CHCC* dissociation to CCC* + H* at the (111) surface of molybdenum
functional: r²SCAN+rVV10//rev-vdW-DF2
remark: not checked against measurements
ΔE of reaction with adsorbates at infinite separation: 0.55 eV

InGaZnO4 (space group P2/m), N on O's site, Ga and Zn ordered in rows, charge 0, spin 1/2, on the O site with 2 Ga and 2 Zn at a mean 2.03 Å, about Cs symmetry, nucleus: Ga with 4 O at 1.87 to 2.20 Å and 1 N at 1.92 Å, 1.92 Å from the atom with the most spin, mean of 2 alike
functional: DD-PBE0 on HSE06 geometries
∫(ρ↑ − ρ↓) dV over the atom's Voronoi cell: -0.007 electrons